Formula; Case; Functional; Result
first transition state in the aqueous cleavage of the Si-O bond of Si(OH)3-OSi(OH)3 (a cluster model of SiO2) by water (helped by NH4⁺); "3 further explicit waters, etchant at 1 mol/L, associative path; at this point: Si-O forms"; ωB97M-V/SMD//B3LYP-D4; "Wiberg bond order between the central Si and the leaving O 0.69; partial charge on the central Si from IAO population analysis 1.90 e; leaving-oxygen IAO charge -1.02 e; Wiberg index for the partially formed Si-O bond 0.27"
intermediate minimum along the reaction coordinate for Si–O scission by HF in the water-solvated SiO₂ model cluster Si(OSiH₃)(OH)₂-OSiH₃; "no further explicit waters, etchant at 1 mol/L, associative path; at this point: adduct"; ωB97M-V/SMD//B3LYP-D4; "Wiberg bond order between the central Si and the leaving O 0.70; partial charge on the central Si from IAO population analysis 1.94 e; leaving-oxygen IAO charge -1.02 e; Wiberg bond index of the newly formed Si–F bond 0.53"
second intermediate in the aqueous cleavage of the Si-O bond of Si(OH)3-OZr(OH)3 (a cluster model of a silicate of Zr) by acid hydrolysis with H3O⁺; "3 further explicit waters, etchant at 1 mol/L, associative path; at this point: adduct"; ωB97M-V/SMD//B3LYP-D4; "Wiberg bond order between the central Si and the leaving O 0.44; partial charge on the central Si from IAO population analysis 1.88 e; leaving-oxygen IAO charge -0.83 e"
second intermediate in the aqueous cleavage of the Si-O bond of Si(OH)2-O in the ring Si(OH)2O(Si(OH)2O)3 (a cluster model of SiO2) by HF; "3 further explicit waters, etchant at 1 mol/L, associative path; at this point: adduct"; ωB97M-V/SMD//B3LYP-D4; "Wiberg bond order between the central Si and the leaving O 0.55; partial charge on the central Si from IAO population analysis 1.93 e; leaving-oxygen IAO charge -1.03 e; Wiberg bond index of the newly formed Si–F bond 0.47"
first transition state for cleavage of the Si–O bond in the SiO₂ cluster model Si(OSiH₃)F₂-OSiH₃ by NH₂O⁻ in aqueous solution; "3 further explicit waters, etchant at 1 mol/L, associative path; at this point: Si-O forms and H transfer"; ωB97M-V/SMD//B3LYP-D4; "Wiberg bond order between the central Si and the leaving O 0.75; partial charge on the central Si from IAO population analysis 2.02 e; leaving-oxygen IAO charge -1.02 e; Wiberg index for the partially formed Si-O bond 0.20"
the second transition state in the aqueous cleavage of the Si-O bond of Si(OH)F2-OSiH3 (a cluster model of SiO2) by F⁻; "1 further explicit water, etchant at 1 mol/L, associative path; at this point: Si-O breaks and H transfer"; ωB97M-V/SMD//B3LYP-D4; "Wiberg bond order between the central Si and the leaving O 0.12; partial charge on the central Si from IAO population analysis 2.09 e; leaving-oxygen IAO charge -1.07 e"
second transition state in the aqueous cleavage of the Si-O bond of Si(C3H7)(OH)2-OSiH3 (a cluster model of a low-k film or a silane's monolayer) by water; "3 further explicit waters, in pure water, associative path; at this point: Si-O breaks and 2 H transfers"; ωB97M-V/SMD//B3LYP-D4; "Wiberg bond order between the central Si and the leaving O 0.46; partial charge on the central Si from IAO population analysis 1.77 e; leaving-oxygen IAO charge -1.00 e"
first transition state in the aqueous cleavage of the Si-O bond of Si(OSiH3)2F-OSiH3 (a cluster model of SiO2) by HF with acetic acid; "3 further explicit waters, etchant at 1 mol/L, its parts already together, associative path; at this point: Si-F forms"; ωB97M-V/SMD//B3LYP-D4; "Wiberg bond order between the central Si and the leaving O 0.72; partial charge on the central Si from IAO population analysis 1.95 e; leaving-oxygen IAO charge -1.01 e; Wiberg index for the partially formed Si-F bond 0.20"
second transition state in the aqueous cleavage of the Si-O bond of Si(OH)3-OB(OH)3⁻ (a cluster model of borosilicate glass) by H3PO4; "3 further explicit waters, etchant at 1 mol/L, associative path; at this point: H transfer"; ωB97M-V/SMD//B3LYP-D4; "Wiberg bond order between the central Si and the leaving O 0.57; partial charge on the central Si from IAO population analysis 1.87 e; leaving-oxygen IAO charge -0.78 e"
second intermediate in the aqueous cleavage of the Si-O bond of Si(OH)3-OSiH3 (a cluster model of SiO2) by water (helped by HF); "3 further explicit waters, etchant at 1 mol/L, associative path; at this point: adduct"; ωB97M-V/SMD//B3LYP-D4; "Wiberg bond order between the central Si and the leaving O 0.55; partial charge on the central Si from IAO population analysis 1.86 e; leaving-oxygen IAO charge -1.01 e"
the third transition state in the aqueous cleavage of the Si-O bond of Si(OH)2-O in the ring Si(OH)2O(Si(OH)2O) (a cluster model of strained SiO2) by water (helped by H3PO4); "3 further explicit waters, etchant at 1 mol/L, associative path; at this point: Si-O breaks and H transfer"; ωB97M-V/SMD//B3LYP-D4; "Wiberg bond order between the central Si and the leaving O 0.31; partial charge on the central Si from IAO population analysis 1.89 e; leaving-oxygen IAO charge -1.01 e"
the intermediate in the aqueous cleavage of the Si-O bond of SiH3-OSiH3 (a cluster model of hydrogen silsesquioxane) by water; "3 further explicit waters, in pure water, associative path; at this point: adduct"; ωB97M-V/SMD//B3LYP-D4; "Wiberg bond order between the central Si and the leaving O 0.44; partial charge on the central Si from IAO population analysis 1.00 e; leaving-oxygen IAO charge -1.03 e"
third transition state in the aqueous cleavage of the Si-O bond of Si(OSiH3)2(OCH3)-OSiH3 (a cluster model of SiO2) by water; "3 further explicit waters, in pure water, associative path; at this point: H transfer"; ωB97M-V/SMD//B3LYP-D4; "Wiberg bond order between the central Si and the leaving O 0.58; partial charge on the central Si from IAO population analysis 1.85 e; leaving-oxygen IAO charge -1.03 e"
second transition state in the aqueous cleavage of the Si-O bond of Si(OSiH3)3-OH (a cluster model of SiO2) by HF2⁻ with NH4⁺; "3 further explicit waters, etchant at 1 mol/L, its parts already together, associative path; at this point: H transfer"; ωB97M-V/SMD//B3LYP-D4; "Wiberg bond order between the central Si and the leaving O 0.48; partial charge on the central Si from IAO population analysis 1.90 e; leaving-oxygen IAO charge -0.76 e"
second transition state (TS2) in the mechanism by which HF cleaves the Si–O bond of Si(OH)₃-OSiH₃ (a cluster representing SiO₂) in water; "2 further explicit waters, etchant at 1 mol/L, associative path; at this point: H transfer"; ωB97M-V/SMD//B3LYP-D4; "Wiberg bond order between the central Si and the leaving O 0.45; partial charge on the central Si from IAO population analysis 1.91 e; leaving-oxygen IAO charge -0.93 e"
third transition state in the aqueous cleavage of the Si-O bond of Si-OH at a corner of the cube Si8O12, whose other corners bear H (a cluster model of SiO2) by HF with H3O⁺; "3 further explicit waters, etchant at 1 mol/L, its parts already together, associative path; at this point: Si-O breaks"; ωB97M-V/SMD//B3LYP-D4; "Wiberg bond order between the central Si and the leaving O 0.22; partial charge on the central Si from IAO population analysis 1.96 e; leaving-oxygen IAO charge -0.74 e"
second transition state in the aqueous cleavage of the Si-O bond of Si(OH)2F-OSiH3 (a cluster model of SiO2) by water (helped by NH4⁺); "3 further explicit waters, etchant at 1 mol/L, associative path; at this point: H transfer"; ωB97M-V/SMD//B3LYP-D4; "Wiberg bond order between the central Si and the leaving O 0.67; partial charge on the central Si from IAO population analysis 1.91 e; leaving-oxygen IAO charge -1.03 e"
first intermediate in the aqueous cleavage of the Si-O bond of SiF3-OSiH3 (a cluster model of SiO2) by H3PO4 with H3O⁺; "3 further explicit waters, etchant at 1 mol/L, its parts already together, associative path; at this point: adduct"; ωB97M-V/SMD//B3LYP-D4; "Wiberg bond order between the central Si and the leaving O 0.67; partial charge on the central Si from IAO population analysis 2.02 e; leaving-oxygen IAO charge -0.99 e"
first transition state in the aqueous cleavage of the Si-O bond of Si(OSiH3)3-OH (a cluster model of SiO2) by acetic acid; "3 further explicit waters, etchant at 1 mol/L, associative path; at this point: Si-O forms and H transfer"; ωB97M-V/SMD//B3LYP-D4; "Wiberg bond order between the central Si and the leaving O 0.62; partial charge on the central Si from IAO population analysis 1.88 e; leaving-oxygen IAO charge -0.76 e; Wiberg index for the partially formed Si-O bond 0.33"
fourth transition state in the aqueous cleavage of the Si-O bond of Si(OSiH3)2F-OSiH3 (a cluster model of SiO2) by water (helped by H3PO4); "3 further explicit waters, etchant at 1 mol/L, associative path; at this point: Si-O breaks"; ωB97M-V/SMD//B3LYP-D4; "Wiberg bond order between the central Si and the leaving O 0.18; partial charge on the central Si from IAO population analysis 1.96 e; leaving-oxygen IAO charge -0.87 e"
third intermediate in the aqueous cleavage of the Si-O bond of Si(OH)2-O in the ring Si(OH)2O(Si(OH)2O)3 (a cluster model of SiO2) by water; "3 further explicit waters, in pure water, associative path; at this point: adduct"; ωB97M-V/SMD//B3LYP-D4; "Wiberg bond order between the central Si and the leaving O 0.30; partial charge on the central Si from IAO population analysis 1.89 e; leaving-oxygen IAO charge -0.85 e"
the ninth transition state in the aqueous cleavage of the Si-O bond of Si(NH2)2(OH)-OSiH3 (a cluster model of silicon oxynitride) by water (helped by H3PO4); "3 further explicit waters, etchant at 1 mol/L, associative path; at this point: Si-O breaks"; ωB97M-V/SMD//B3LYP-D4; "Wiberg bond order between the central Si and the leaving O 0.12; partial charge on the central Si from IAO population analysis 1.84 e; leaving-oxygen IAO charge -0.90 e"
intermediate in the aqueous cleavage of the Si-O bond of Si(OSiH3)2(CH3)-OSiH3 (a cluster model of a low-k organosilicate) by F⁻; "3 further explicit waters, etchant at 1 mol/L, associative path; at this point: adduct"; ωB97M-V/SMD//B3LYP-D4; "Wiberg bond order between the central Si and the leaving O 0.48; partial charge on the central Si from IAO population analysis 1.80 e; leaving-oxygen IAO charge -1.01 e; Wiberg bond index of the newly formed Si–F bond 0.46"
second transition state in the aqueous cleavage of the Si-O bond of Si(OH)3-OGe(OH)3 (a cluster model of SiGe's oxide) by H3PO4; "3 further explicit waters, etchant at 1 mol/L, associative path; at this point: Si-O breaks and H transfer"; ωB97M-V/SMD//B3LYP-D4; "Wiberg bond order between the central Si and the leaving O 0.41; partial charge on the central Si from IAO population analysis 1.88 e; leaving-oxygen IAO charge -0.87 e"
1st TS of Si-O scission in SiO₂ wet etching (etchant H₃PO₄, water solvent, cluster model Si(OSiH₃)(OH)₂-OH); "3 further explicit waters, etchant at 1 mol/L, associative path; at this point: Si-O forms and H transfer"; ωB97M-V/SMD//B3LYP-D4; "Wiberg bond order between the central Si and the leaving O 0.60; partial charge on the central Si from IAO population analysis 1.89 e; leaving-oxygen IAO charge -0.79 e; Wiberg index for the partially formed Si-O bond 0.41"
first intermediate in the aqueous cleavage of the Si-O bond of Si(OH)3-OPO(OH)2 (a cluster model of phosphosilicate glass) by water; "3 further explicit waters, in pure water, associative path; at this point: adduct"; ωB97M-V/SMD//B3LYP-D4; "Wiberg bond order between the central Si and the leaving O 0.54; partial charge on the central Si from IAO population analysis 1.89 e; leaving-oxygen IAO charge -0.98 e"
second transition state in the aqueous cleavage of the Si-O bond of Si(NH2)2(OH)-OSiH3 (a cluster model of silicon oxynitride) by HF with H3O⁺; "3 further explicit waters, etchant at 1 mol/L, its parts already together, associative path; at this point: 2 H transfers"; ωB97M-V/SMD//B3LYP-D4; "Wiberg bond order between the central Si and the leaving O 0.69; partial charge on the central Si from IAO population analysis 1.86 e; leaving-oxygen IAO charge -1.02 e"
third transition state in the aqueous cleavage of the Si-O bond of SiF3-OSiH3 (a cluster model of SiO2) by two HF; "3 further explicit waters, etchant at 1 mol/L, its parts already together, associative path; at this point: Si-O breaks and H transfer"; ωB97M-V/SMD//B3LYP-D4; "Wiberg bond order between the central Si and the leaving O 0.12; partial charge on the central Si from IAO population analysis 2.06 e; leaving-oxygen IAO charge -0.84 e"
the third intermediate in the aqueous cleavage of the Si-O bond of Si(OH)2F-OSiH3 (a cluster model of SiO2) by water (helped by H2SO4); "3 further explicit waters, etchant at 1 mol/L, its parts already together, associative path; at this point: adduct"; ωB97M-V/SMD//B3LYP-D4; "Wiberg bond order between the central Si and the leaving O 0.37; partial charge on the central Si from IAO population analysis 1.94 e; leaving-oxygen IAO charge -0.86 e"
third intermediate in the aqueous cleavage of the Si-O bond of SiF3-OB(OH)2 (a cluster model of borosilicate glass) by water (helped by H3PO4); "3 further explicit waters, etchant at 1 mol/L, associative path; at this point: adduct"; ωB97M-V/SMD//B3LYP-D4; "Wiberg bond order between the central Si and the leaving O 0.35; partial charge on the central Si from IAO population analysis 2.04 e; leaving-oxygen IAO charge -0.71 e"
first transition state in the aqueous cleavage of the Si-O bond of Si(C3H7)(OH)2-OSiH3 (a cluster model of a low-k film or a silane's monolayer) by water (helped by H3PO4); "3 further explicit waters, etchant at 1 mol/L, associative path; at this point: Si-O forms"; ωB97M-V/SMD//B3LYP-D4; "Wiberg bond order between the central Si and the leaving O 0.59; partial charge on the central Si from IAO population analysis 1.75 e; leaving-oxygen IAO charge -1.00 e; Wiberg index for the partially formed Si-O bond 0.25"
third transition state in the aqueous cleavage of the Si-O bond of SiF3-OSi(NH2)3 (a cluster model of silicon oxynitride) by F⁻; "3 further explicit waters, etchant at 1 mol/L, associative path; at this point: H transfer"; ωB97M-V/SMD//B3LYP-D4; "Wiberg bond order between the central Si and the leaving O 0.55; partial charge on the central Si from IAO population analysis 1.96 e; leaving-oxygen IAO charge -1.03 e"